compound & symmetry & system & functional & hybrid-functional donor level depth below the CBM for the relaxed defect [eV] & defect acceptor level above the VBM (hybrid functional, relaxed) [eV] & maximum defect level depth ΔE from the closer band edge, using a hybrid functional with structural relaxation [eV] \\
\hline
AlN & F-43m & O on N's site & HSE06's form, relaxed & 0.08 & 5.40 & 0.08 \\